Simulation summary

Cl6CsGeNa (space group No. 216)
functional: PBEsol
calculated density: 2.755 g cm⁻³
mean nearest-neighbour distance: 2.507 Å
lattice parameter a: 10.21 Å
average distance from the Cl site to its first coordination shell: 2.307 Å